Simulation summary

wurtzite AlN, Ge$_{\mathrm{Al}}$-C$_{\mathrm{N}}$ complex, charge -1, spin 1/2, about Cs symmetry, nucleus: Al with 4 N at 1.85 to 1.91 Å, 3.16 Å from the atom with the most spin, mean of 2 alike by HSE06 (remark: this charge is never the stable one; rough, as it's sensitive to the k-mesh; the isotropic part lacks core polarization) → isotropic ²⁷Al hyperfine coupling a 10.1 MHz, axial ²⁷Al hyperfine coupling b (A∥ = a + 2b) 1.18 MHz